Calculated properties

## Y2CTe (R3m, No. 160)
r²SCAN results
electrons per atom (filled shells, Y 4d): 1.9
electrons per atom (filled shells, C 2p): 3.4
band centre from the Fermi level (filled shells, C 2p): -1.52 eV
electrons per atom (filled shells, Te 5s): 1.6
band centre from the Fermi level (filled shells, Te 5s): -11.28 eV
electrons per atom (filled shells, Te 5p): 4.6

## Sc4GeTe3 (I4/mmm, No. 139)
r²SCAN results
remark: metallic, and in good metals electrons carry most of the heat
bulk over shear modulus: 1.64
longitudinal sound speed: 4.78 km/s
transverse sound speed: 2.78 km/s
mean sound speed: 3.08 km/s
Debye temperature: 316 K
minimum lattice thermal conductivity: 0.68 W/(m K)

## NaBa2Ag2 (P4/mbm, No. 127)
r²SCAN results
states at the Fermi level per eV per atom of its element (Ba 5d): 0.91
states at the Fermi level per eV per atom of its element (Ag 4d): 0.021

## CsPbHgBr3 (C2/m, No. 12)
r²SCAN+rVV10 results
field gradient Vzz (Cs): 1.46 ×10²¹ V/m²
field gradient's asymmetry (Cs): 0.63
quadrupole coupling size (Cs): 0.121 MHz
highest NQR line (Cs): 0.025 MHz
field gradient Vzz (Pb): -14.1 ×10²¹ V/m²
field gradient's asymmetry (Pb): 0.03

## SiBiP (Cc, No. 9)
r²SCAN+rVV10 results
shear modulus: 19.2 GPa
Young's modulus: 50.1 GPa
Poisson ratio: 0.30
density: 5.97 g/cm³
hydrostatic bulk modulus: 34.9 GPa
universal anisotropy index: 14

## BaLaCrO4 (I4mm)
r²SCAN results
mean spins with what they induce (Cr): 2.94 μB

## C9H17NO2 (P-1, No. 2)
r²SCAN+rVV10 results
electrons per atom (filled shells, C 2p): 2.9
band centre from the valence band top (filled shells, C 2p): -4.10 eV
electrons per atom (filled shells, H 1s): 0.7
band centre from the valence band top (filled shells, H 1s): -4.61 eV
electrons per atom (filled shells, O 2p): 4.8
band centre from the valence band top (filled shells, O 2p): -2.89 eV

## TiRhPtIn (I-4m2)
r²SCAN results
bulk modulus: 196 GPa

## ScHfPt2 (Cmcm)
r²SCAN results
unscreened plasma energy of free electrons: 4.11 eV
least unscreened plasma energy over polarisations: 2.13 eV
lowest plasmon: 13.20 eV
plasmonic quality −ε1/ε2 at 633 nm: 0.41
sunlight absorbed by an opaque piece: 42 %
daylight through a 10 nm film: 33 %

## CsRbNaSb (P-3m1)
r²SCAN+rVV10 results
computed least direct gap: 0.78 eV
computed band gap with spin-orbit coupling: 0.63 eV

## Ba2Sr3LaTe6 (C2/m)
r²SCAN+rVV10 results
elastic constant (C11): 89.0 GPa
elastic constant (C12): 11.3 GPa
elastic constant (C13): 14.1 GPa
elastic constant (C22): 66.4 GPa
elastic constant (C23): 37.7 GPa
elastic constant (C33): 63.7 GPa

## Pd12PtBi3 (P4/mmm, No. 123)
r²SCAN results
mean Bader basin volume (Pd): 16.1 Å³
mean Bader basin volume (Pt): 17.8 Å³
mean Bader basin volume (Bi): 18.5 Å³